Ti3Pt7 (C2/m) by r²SCAN => D_calc 16.53 g/cm3, energy relative to competing phases 16 meV/atom, cohesive energy 6.33 eV atom⁻¹, N(E_F) 0.42 per eV per atom
Sm2(CN2)3 (C2/m) by r²SCAN => D_calc 4.68 g/cm3, energy relative to competing phases -272 meV/atom